First-principles data

Crystal & Case & Functional & Remark & Optical mass for the same number of electrons added to the frozen bands of the undoped host [m_e] & Unscreened plasma energy Ep for an equal density of conduction electrons in the frozen band structure of the undoped crystal [eV] \\
\hline
3C-SiC (F-43m) with Bi on 3.12% of the C sites (1.5×10²¹ cm⁻³) & periodic array of neutral dopants, at the undoped r2SCAN lattice, no spin-orbit coupling & LAK on r²SCAN geometries & the same calculation in HSE06 missed its lab check & 0.379 & 2.34 \\
phosphorus-doped SiGe (F-43m) with a dopant concentration of 7.3×10²⁰ atoms/cm³ (3.12% of the germanium replaced) & neutral dopants arranged periodically in an ordered alloy, fixed undoped r2SCAN cell, without spin-orbit interaction & DFT (r2SCAN) & the same calculation in HSE06 missed its lab check & 0.370 & 1.65 \\